{"compound": "TaMnFeSn", "space_group": "No. 216", "system": "(1 1 0) facet, 6.4 Å film", "method": "r²SCAN", "calculated electronic band gap [eV]": 0.00}
{"compound": "NbPd₂", "space_group": "No. 71", "system": "In substituting for Pd, 1 in 18", "method": "r²SCAN+rVV10", "density of states within about 0.4 eV of the Fermi energy [states/eV per atom]": 0.565}
{"compound": "FeCo2Ga", "space_group": "Fm-3m", "system": "Si substituting for Co, 1 in 16", "method": "r²SCAN", "density of states within about 0.4 eV of the Fermi energy [states/eV per atom]": 0.400, "spin polarization near E_F [%]": -12.85, "cell spin magnetic moment [μB]": 41.31, "maximum site-projected spin moment [μB]": 3.007}
{"compound": "eta-AuSn₄", "space_group": "No. 68", "system": "(1 0 0) facet, 9.8 Å film", "method": "HSE06", "calculated electronic band gap [eV]": 0.00}
{"compound": "Fe₅Al", "space_group": "No. 123", "system": "Zn substituting for Al, 1 in 4", "method": "PBEsol", "density of states within about 0.4 eV of the Fermi energy [states/eV per atom]": 1.149, "spin polarization near E_F [%]": 10.41, "cell spin magnetic moment [μB]": 38.03, "maximum site-projected spin moment [μB]": 2.207}
{"compound": "Zr2Ge", "system": "(100) film, about 10 Å thick, with Hf for the outermost Zr", "method": "PBEsol", "calculated electronic band gap [eV]": 0.00}
{"compound": "cubic TaC", "system": "Zr substituting for Ta, 1 in 27", "method": "r²SCAN", "substitution energy E_sub [eV]": -0.82}
{"compound": "Sc₄IrBi₂", "space_group": "No. 140", "method": "SOGGA", "calculated electronic band gap [eV]": 0.00}